{"compound": "beta-NiC2O4", "method": "r2SCAN+U", "percentage of the positive CTE contribution offset by negative-Grüneisen modes at 300 K (r2SCAN+U) [%]": 0.00, "product of the modulus of elasticity E and the squared mean coefficient of linear thermal expansion at 300 K from r2SCAN with a Hubbard U correction [J/(m³ K²)]": 36.7}
{"compound": "orthorhombic Cu2 Fe1 O4", "space_group": "Imma", "method": "r2SCAN+U", "percentage of the positive CTE contribution offset by negative-Grüneisen modes at 300 K (r2SCAN+U) [%]": 0.00, "average linear thermal expansion coefficient at 300 K from r2SCAN+U in the full quasi-harmonic approximation [×10⁻⁶ K⁻¹]": 9.4, "product of the modulus of elasticity E and the squared mean coefficient of linear thermal expansion at 300 K from r2SCAN with a Hubbard U correction [J/(m³ K²)]": 14.5}